initially bare Si(111), with adatoms and rest atoms (2×2), after adsorbing 11.7 F per nm², reaction F(g) → F(surface), 1.53 nm² cell by rev-vdW-DF2//r²SCAN+rVV10 (remark: r2SCAN+rVV10 missed its lab check on metals; a rebuilt layer, which a real surface needn't reach) => mean reaction energy between zero coverage and this coverage -5.61 eV
one H atom filling a single Co vacancy 0.9 Å beneath the Co/Si-terminated (100) facet of CoSi, H against the vacancy wall, formation of the vacancy counted by BEEF-vdW on rescaled rev-vdW-DF2 geometries (remark: the same calculation in rev-vdW-DF2 missed its lab check on pure metals; the clean slab may be magnetic) => E_subst(H_Co) relative to ½ H2(g) and ferromagnetic Co(s) 1.27 eV
the aqueous cleavage of the Si-N bond of Si(NH2)(OH)2-NH2 (a cluster model of silicon nitride) by OH⁻ with N(CH3)4⁺, 3 further explicit waters, etchant at 1 mol/L, its parts already together, associative path by LC-ωPBE-D3(BJ)/SMD//B3LYP-D4 (remark: this method missed its lab check) => reactant-complex free energy at 25 °C, referenced to the free reactants -4.3 kJ/mol, relative Gibbs energy of TS1 (Si-O bond forming and H transfer, 25 °C, separated reactants taken as zero) 54.3 kJ/mol, free energy of intermediate 1 (adduct) at 25 °C with respect to the separated reactants 23.9 kJ/mol, Gibbs free energy change from the isolated reactants to the second transition state (hydrogen transfer) at 25 °C 38.7 kJ/mol, Gibbs free energy of the second intermediate (adduct) relative to the separated reactants at 25 °C 6.4 kJ/mol, Gibbs free energy change for forming the third intermediate (adduct) from the isolated reactants at 25 °C 7.9 kJ/mol
reaction Ru(C6H6)(chd)* → Ru(cyclo[CH2CHCHCHCHCH])(C6H6)* + H* on Ru(10-15) precovered with 5.9 O per nm², 1.69 nm² cell, chd: 1,3-cyclohexadiene by RPBE//rev-vdW-DF2 (remark: the layer rearranges into a higher form than its reference, and a lower one may exist; an adsorbate's ring lies on the surface, and has nearly left its metal; the barrier may be far too high, as the path may not begin at the reactant's lowest pose; the search may have missed a lower arrangement of the layer; the barrier may be too low, as DFT didn't follow the whole path) => energy barrier for the surface reaction from the adsorbed initial state 0.44 eV